Calculated properties

PBE run on GaAl4Sb5 (space group I-4) finished: directionally averaged hole effective mass (harmonic mean) = 0.133 m0
rSCAN run on Cr2AlSbSe6 (space group R3, no. 146) finished: directionally averaged hole effective mass (harmonic mean) = 0.961 m0, largest atomic spin magnetic moment = 3.095 μB
GFN1-xTB (tight binding) run on ordered W0.25Mo0.75S2 (space group Imm2, no. 44), shear strain of +3.6% between the [100] and [001] directions (remark: doubtful: it relaxed to a cell whose proportions differ from the given one's by over 8%) finished: directionally averaged hole effective mass (harmonic mean) = 0.953 m0, strain energy per atom = 4.315 meV per atom, shear stress σs = 2.183 GPa
PBE+D3 run on ordered In0.4Al0.6As0.2Sb0.8 (space group Imm2, no. 44) finished: directionally averaged hole effective mass (harmonic mean) = 0.089 m0
PBE run on MgCl2 (magnesium chloride) (space group P42/mnm, no. 136), +2% (001) biaxial strain, out-of-plane dimension fixed finished: directionally averaged hole effective mass (harmonic mean) = 1.711 m0, strain energy per atom = 3.772 meV per atom, average in-plane stress (σxx + σyy)/2 (tensile > 0) = 1.300 GPa
rev-vdW-DF2 run on Sc2Ge2Te5 (space group P-3m1, no. 164) finished: directionally averaged hole effective mass (harmonic mean) = 0.672 m0
PW91 run on HfGeO4 (space group P-421m), +2.4% biaxial strain in the (001) plane finished: directionally averaged hole effective mass (harmonic mean) = 2.027 m0
PBEsol run on ScYAl2O6 (space group R32, no. 155) finished: directionally averaged hole effective mass (harmonic mean) = 0.925 m0
r2SCAN run on wurtzite aluminum arsenide (space group P63mc, no. 186) finished: directionally averaged hole effective mass (harmonic mean) = 0.328 m0, isotropic shear modulus μ (Hill approximation) = 44.01 GPa, E_VRH = 110.8 GPa, single-crystal elastic constant C11 = 141.2 GPa, single-crystal elastic constant C12 = 51.39 GPa [lab value: AlAs (F-43m): shear modulus = 42.4 GPa, Young's modulus = 116 GPa]
PBE run on Ag6BiSbSe6 (space group R3, no. 146) finished: directionally averaged hole effective mass (harmonic mean) = 0.474 m0
r2SCAN+D4 run on Al2NP (space group P-6m2) finished: directionally averaged hole effective mass (harmonic mean) = 1.204 m0
LDA+U run on ordered W0.5Mo0.5VO5 (space group P-4, no. 81) (remark: doubtful) finished: directionally averaged hole effective mass (harmonic mean) = 2.750 m0
LDA run on Li2GeTeO6 (space group R3, no. 146) finished: directionally averaged hole effective mass (harmonic mean) = 2.071 m0
PBE+rVV10L run on ZrPtS4 (space group P2/m, no. 10), under biaxial strain of -4.5% in the (100) plane (remark: doubtful: the gap is so narrow that the bands may be inverted) finished: directionally averaged hole effective mass (harmonic mean) = 0.518 m0
PBE run on YAlO3 (yttrium orthoaluminate) (space group Imma, no. 74) finished: directionally averaged hole effective mass (harmonic mean) = 1.013 m0
PBEsol run on ordered Hf0.5Zr0.5CO4 (space group I-4m2, no. 119), pressurized to 1.5 GPa (remark: doubtful: the k-points may have missed a band edge, or a crossing of bands) finished: directionally averaged hole effective mass (harmonic mean) = 2.132 m0
PW91 run on HfSnC2O8 (space group I-4m2), at 1.5 GPa finished: directionally averaged hole effective mass (harmonic mean) = 2.140 m0
PBE run on ordered Ba0.5Ca0.5TiO3 (space group R3m, no. 160) finished: directionally averaged hole effective mass (harmonic mean) = 1.346 m0
LDA run on SnPbO2 (space group Cmc21) finished: directionally averaged hole effective mass (harmonic mean) = 1.480 m0
LDA run on Sc2GeSb2Se7 (space group P-3m1, no. 164), under biaxial strain of -0.75% in the (0001) plane (remark: doubtful) finished: directionally averaged hole effective mass (harmonic mean) = 0.696 m0
PBEsol+D3(BJ) run on ordered InGa0.5Al0.5O3 (space group P-6m2, no. 187) finished: directionally averaged hole effective mass (harmonic mean) = 1.849 m0
PBE run on Y2Al5BN8 (space group P3m1, no. 156), pressurized to 6 GPa finished: directionally averaged hole effective mass (harmonic mean) = 0.855 m0
PBEsol run on Ge5SiN8 (space group Pm), -1% biaxial strain in the (100) plane (remark: doubtful) finished: directionally averaged hole effective mass (harmonic mean) = 4.154 m0
revTPSS run on ordered W0.75Mo0.25S1.75Te0.25, 2D sheet, -1.2% in-plane biaxial strain finished: directionally averaged hole effective mass (harmonic mean) = 0.498 m0
PBE run on InGaAl2O6 (space group R3), -1.5% uniaxial strain along [11-20] (remark: doubtful) finished: directionally averaged hole effective mass (harmonic mean) = 1.624 m0
PBE+SOC run on Sr2ZrSnO6 (space group I4/m, no. 87) (remark: doubtful) finished: directionally averaged hole effective mass (harmonic mean) = 2.362 m0
PBE run on ZnTe (zinc telluride) (space group F-43m, no. 216) finished: directionally averaged hole effective mass (harmonic mean) = 0.179 m0 [lab value: hole mass = 0.6 m_e (300 K)]
PBE+D3 run on In2Si2O7 (indium disilicate) (space group C2/m, no. 12), -2.4% axial strain in the [100] direction (remark: doubtful) finished: directionally averaged hole effective mass (harmonic mean) = 2.157 m0
PBEsol run on CaC2-type barium peroxide, +2% axial strain along [100] at fixed cross-section finished: directionally averaged hole effective mass (harmonic mean) = 2.628 m0, strain energy per atom = 2.265 meV per atom, longitudinal stress in uniaxial tension (+) or compression (−) = 2.637 GPa
PBEsol run on Al6Se5S, 2D sheet (remark: doubtful) finished: directionally averaged hole effective mass (harmonic mean) = 3.012 m0
PBE run on YLuSi2O7 (space group C2, no. 5), +1.6% (001) biaxial strain, out-of-plane dimension fixed (remark: doubtful) finished: directionally averaged hole effective mass (harmonic mean) = 2.551 m0
LDA run on CuPt-ordered Ga0.5Al0.5As, +1.5% axial strain in the [0001] direction finished: directionally averaged hole effective mass (harmonic mean) = 0.134 m0, strain energy per atom = 2.075 meV per atom, longitudinal stress in uniaxial tension (+) or compression (−) = 1.956 GPa